DFT results

spinel ZnIn2O4 (space group Fd-3m), neutral In vacancy, 28-atom cell
functional: DFT-PBE
total spin moment m_s of the cell: 3 μ_B
highest spin moment of any atom: 0.370 μ_B

GaAl3O6 (space group R3), neutral Ga monovacancy, 40-atom supercell
functional: DFT-PBEsol
total spin moment m_s of the cell: 3 μ_B
highest spin moment of any atom: 0.388 μ_B

Si6CGe5 (space group Pmm2), In substituting for Si (site 2 of 4), 1 in 12
functional: WC
remark: doubtful
total spin moment m_s of the cell: 0.000 μ_B
highest spin moment of any atom: 0.000 μ_B

rhombohedral CrCl3, neutral Cr monovacancy, 32-atom supercell
functional: r2SCAN+rVV10
total spin moment m_s of the cell: 0.018 μ_B
highest spin moment of any atom: 2.681 μ_B

bixbyite La2O3, Ba on the La site (site 2 of 2), substitution level 1/16
functional: DFT-r2SCAN
remark: doubtful: the moment doesn't fit the electron count, so bands are partly filled on this k-mesh
total spin moment m_s of the cell: 0.565 μ_B
highest spin moment of any atom: 0.050 μ_B

2H-SiC, P on the C site, substitution level 1/24
functional: BLYP
remark: doubtful
total spin moment m_s of the cell: 0.008 μ_B
highest spin moment of any atom: 0.000 μ_B

wurtzite CdS (space group P63mc), Bi on the S site, substitution level 1/18
functional: RPBE
total spin moment m_s of the cell: 1 μ_B
highest spin moment of any atom: 0.489 μ_B

Sn3Si3N8 (space group P-6), In on the Si site, substitution level 1/6
functional: DFT-PBEsol
remark: doubtful
total spin moment m_s of the cell: 1 μ_B

AlN, Ge on the Al site, substitution level 1/18
functional: mBJ
total spin moment m_s of the cell: 1 μ_B
highest spin moment of any atom: 0.226 μ_B

Si3CO8 (space group C2), neutral interstitial H atom, 24-atom supercell
functional: DFT-PBE
total spin moment m_s of the cell: 1 μ_B
highest spin moment of any atom: 0.753 μ_B

WTi3O8 (space group Cmmm), neutral Ti monovacancy (site 1 of 2), 24-atom supercell
functional: PBEsol+U
total spin moment m_s of the cell: 0.001 μ_B
highest spin moment of any atom: 0.000 μ_B

InGaZnO4 (space group R3m), Li on the Zn site, substitution level 1/4
functional: DFT-PBEsol
total spin moment m_s of the cell: 0.999 μ_B
highest spin moment of any atom: 0.144 μ_B

rock-salt CaTe, neutral Ca interstitial, 32-atom supercell
functional: PBE+D3
total spin moment m_s of the cell: 0.000 μ_B
highest spin moment of any atom: 0.000 μ_B

WMoS4 (space group P-6m2), neutral Mo monovacancy, 24-atom supercell at +2% (0001) epitaxial strain
functional: PBE+D3(BJ)
remark: doubtful: the moment doesn't fit the electron count, so bands are partly filled on this k-mesh
total spin moment m_s of the cell: 1.81 μ_B
highest spin moment of any atom: 0.259 μ_B

Sc2GaAlO6 (space group R3), neutral Al monovacancy, 40-atom supercell
functional: DFT-r2SCAN
total spin moment m_s of the cell: 3 μ_B
highest spin moment of any atom: 0.535 μ_B

Fe2Ni2AuCu (space group Pm), neutral Au monovacancy, 36-atom supercell
functional: DFT-PBE
remark: doubtful
total spin moment m_s of the cell: 40.13 μ_B

Ba2ZrTiO6 (space group Fm-3m), Fe substituting for Ti, 1 in 4
functional: DFT-PBEsol
remark: doubtful: the moment doesn't fit the electron count, so bands are partly filled on this k-mesh
total spin moment m_s of the cell: 3.482 μ_B
highest spin moment of any atom: 2.912 μ_B

CsRbSnI6 (space group F-43m), Sb substituting for Sn, 1 in 4
functional: BLYP
remark: doubtful: the moment doesn't fit the electron count, so bands are partly filled on this k-mesh
total spin moment m_s of the cell: 0.746 μ_B
highest spin moment of any atom: 0.086 μ_B

Rb4HCl3 (space group P4/mmm), Se on the Cl site (site 1 of 2), substitution level 1/12
functional: PBE+D3(BJ)
total spin moment m_s of the cell: 1.001 μ_B
highest spin moment of any atom: 0.313 μ_B

In4Ga2P3Sb3 (space group Pmm2), Cd substituting for In (site 2 of 4), 12.5% Cd
functional: DFT (LDA)
remark: doubtful
total spin moment m_s of the cell: 0.000 μ_B
highest spin moment of any atom: 0.000 μ_B

In2SeS (space group P3m1), Bi substituting for Se (site 1 of 4), 8.33% Bi
functional: PBE+D3(BJ)
remark: doubtful: the moment doesn't fit the electron count, so bands are partly filled on this k-mesh
total spin moment m_s of the cell: 0.778 μ_B
highest spin moment of any atom: 0.205 μ_B

MgCd2Te3 (space group P3m1), Sb on the Te site (next to 4 Cd), substitution level 1/12
functional: DFT-PBE
remark: doubtful: the moment doesn't fit the electron count, so bands are partly filled on this k-mesh
total spin moment m_s of the cell: 0.555 μ_B
highest spin moment of any atom: 0.108 μ_B

AlBAs2 (space group I212121), neutral As vacancy (site 3 of 3), 32-atom cell
functional: mBJ
total spin moment m_s of the cell: 1 μ_B
highest spin moment of any atom: 0.172 μ_B

Al4Sb3As (space group P-43m), neutral As interstitial, 32-atom supercell
functional: BLYP
remark: doubtful: the moment doesn't fit the electron count, so bands are partly filled on this k-mesh
total spin moment m_s of the cell: 0.881 μ_B
highest spin moment of any atom: 0.192 μ_B